First-principles data

formula	case	functional	remark	result
(101) surface of α-cristobalite SiO₂ with 4.9 chlorine atoms per square nanometer	etch step (*O)3SiCl + HF(g) + H2O(g) → (*O)3SiF + HCl(g) + H2O(g) (HF replacing Cl, with H2O as the proton's relay), 1.63 nm² cell	HSE06-D3(BJ)//r²SCAN+rVV10 with a CCSD(T) cluster correction	not checked against measurements	co-adsorption energy of both molecules before reaction (negative if bound) -0.64 eV; reaction energy (from the separated reactants to the separated products) -0.53 eV; reaction energy (from the separated reactants to the adsorbed products, before desorption) -1.01 eV; desorption energy of both gaseous products 0.48 eV
Si(111) with one H on each top Si atom	etch step (*Si)2SiF2 + HF(g) + H2O(g) → (*Si)SiF3 + *SiH + H2O(g) (HF breaking the Si-Si back bond, with H2O as the proton's relay; once the site has reacted with 1 HF), 1.15 nm² cell	RPBE//r²SCAN+rVV10	not checked against measurements	co-adsorption energy of both molecules before reaction (negative if bound) -0.27 eV; reaction energy (from the separated reactants to the separated products) -0.74 eV; reaction energy (from the separated reactants to the adsorbed products, before desorption) -0.59 eV; desorption energy of the gaseous product -0.15 eV